Simulation summary

DFT-r2SCAN gives delafossite YCuO<sub>2</sub> (R-3m) a volume per atom of 15.3 Å³ per atom.
r2SCAN with independent particles and HSE06's gap, at 589 nm gives GaN3 (C2/c) an optical birefringence at λ = 589 nm (provided ħω is below the direct bandgap) of 1.025 and a refractive index n at 589 nm (below the direct band gap) of 2.52.
DFT-r2SCAN gives Cs<sub>2</sub>K<sub>4</sub>Pd<sub>3</sub>C<sub>6</sub> (P31m) a formation energy per atom of -0.04 eV/atom.
a calculation of effective masses (r2SCAN on HSE06's structure, without spin-orbit coupling) gives hafnium oxide (HfO<sub>2</sub>) (Pbcn) an abs(E<sub>v</sub>↑ − E<sub>v</sub>↓) of 0.00 eV.
DFT-r2SCAN predicts that AlSb<sub>2</sub>O<sub>6</sub> (P4<sub>2</sub>/mnm) has a crystallographic density D<sub>x</sub> of 5.99 g cm⁻³, a formation energy with respect to competing phases of 149 meV per atom, an atomization energy per atom of 4.75 eV/atom and a DOS at E<sub>F</sub> of 0.21 per eV per atom.
PBE0 predicts that Ti<sub>2</sub>O<sub>3</sub>F<sub>2</sub> (C2/c) has a calculated electronic band gap of 5.01 eV.
Boltzmann equation in PET-OMat, on a structure that the potential relaxed and DFT didn't predicts that Ca2CdVO4 (P4/mmm) (temperature: 300) has a directionally averaged lattice contribution to the thermal conductivity at 300 K (MLFF + BTE) of 8.92 W m⁻¹ K⁻¹, a phonon thermal conductivity in the direction of highest conductivity at 300 K from Boltzmann transport calculations with an ML potential of 9.11 W m⁻¹ K⁻¹, a min. principal κ<sub>L</sub> (300 K, BTE, MLIP) of 8.82 W m⁻¹ K⁻¹, a MLIP-based Boltzmann-transport lattice thermal conductivity anisotropy (highest/lowest direction) at 300 K of 1.03, an average lattice thermal conductivity without isotope scattering at 300 K from the Boltzmann transport equation with a machine-learned interatomic potential of 9.00 W m⁻¹ K⁻¹ and an average fractional linewidth Γ/ω at T = 300 K from the phonon BTE with an ML potential of 5.36 %.
Boltzmann equation in PET-MAD, on a structure that the potential relaxed and DFT didn't gives Mg<sub>2</sub>Zr<sub>4</sub>Pt<sub>4</sub>Sn<sub>5</sub> (R3m) (temperature: 300) (remark: without scattering by electrons) a b-axis lattice thermal conductivity at 300 K (machine-learned interatomic potential, phonon BTE) of 3.27 W m⁻¹ K⁻¹ and a MLIP-based BTE lattice thermal conductivity along c at 300 K of 2.14 W m⁻¹ K⁻¹.
DFT-r2SCAN gives Cs<sub>7</sub>B<sub>12</sub>H<sub>12</sub> (Pm-3) a volume per atom of 26.4 Å³ per atom.
DFT-r2SCAN gives thallium antimonide (TlSb) (Fm-3m) a bulk modulus K of 46 GPa.
DFT-r2SCAN gives TbAlB4 (P6/mmm) a volume per atom of 10.1 Å³ per atom.
r2SCAN+rVV10 predicts that Ta<sub>2</sub>Re<sub>4</sub>B<sub>3</sub> (Ima2) has a crystallographic density D<sub>x</sub> of 17.42 g cm⁻³, a formation energy with respect to competing phases of 137 meV per atom, an atomization energy per atom of 7.91 eV/atom and a DOS at E<sub>F</sub> of 0.47 per eV per atom.
a photodiode's simulation (drift-diffusion, with HSE06's gap and AMSET on r2SCAN's bands) predicts that rhombohedral germanium selenide (wavelength: 670, thickness: 2500, diameter: 30, bias: 5, gap: HSE06, bands: semilocal) has a photodiode cut-off frequency of 5.60 GHz, a QE (λ = 670 nm) of 100 %, an efficiency-bandwidth product of 5.60 GHz and a photodiode saturation current density of 1272.2 A/cm².
DFT-r2SCAN predicts that a (0001)-oriented surface of Li<sub>2</sub>Bi<sub>2</sub>Nb<sub>2</sub>O<sub>9</sub> (P-3c1) has an E<sub>vac</sub> − E<sub>VBM</sub> of 4.95 eV.
DFT-HSE06 gives Bi<sub>3</sub>SbS<sub>6</sub> (R3) a calculated electronic band gap of 1.36 eV.
strained cells' levels (r2SCAN, without spin-orbit coupling) gives mercurous tungstate (Hg<sub>2</sub>WO<sub>4</sub>) (C2/c) (temperature: 600, bands: hse06, carriers: holes, doping: 19) a hole deformation potential of 4.1 eV.